Ca3La2 (R-3m), (11-20) surface, 3.7 Å film by HSE06 => work function 2.9 eV
(11-20) MgIr2Zn6 surface (R-3m, rhombohedral), 14.6 Å slab by r2SCAN => work function 4.0 eV
VMo2CrN4 (P-6m2), (11-20) surface, 4.1 Å film by r2SCAN => work function 4.1 eV
SrCa2Zn2Si2 (R-3m), (11-20) surface, 6.3 Å film by r2SCAN+SOC => work function 3.4 eV
(001) V4Rh surface (C2/m, monoclinic), 15.7 Å slab by rev-vdW-DF2 => work function 4.1 eV
TiPo (P63/mmc), (10-10) surface, 9.7 Å film by r2SCAN => work function 3.9 eV
(001) Ba3Au4Cu2 surface (C2/m, monoclinic), 8.7 Å slab by SOGGA => work function 2.9 eV
(10-11) V2WMo2 surface (R-3m, rhombohedral), 10.8 Å slab by HSE06 => work function 3.5 eV
(110) MoCu5 surface (P4/mmm, tetragonal), 9.0 Å slab by HSE06 => work function 4.2 eV
(100) V4Ru4Ni5 surface (I4/m, tetragonal), 4.6 Å slab by r2SCAN => work function 4.3 eV
(11-20) Hf2TiNbN4 surface (R3m, rhombohedral), 7.8 Å slab by HSE06 => work function 3.3 eV
(11-20) Nb2WMoC4 surface (P3m1, trigonal), 5.9 Å slab by HISS => work function 4.1 eV
(10-11) hexagonal tantalum diboride surface, 4.1 Å slab by r2SCAN => work function 4.7 eV [lab value: TaB2 (P6/mmm): work function = 4.09 eV (298 K)]
(001) Ti4VN4 surface (I4/m, tetragonal), 4.2 Å slab by LDA => work function 3.3 eV
(001) Ir8Rh2Co surface (C2/m, monoclinic), 5.8 Å slab by r2SCAN => work function 5.0 eV
MgScNi, (001) film, ~8 Å thick, indexed on the ordered crystal's axes by r2SCAN => work function 3.7 eV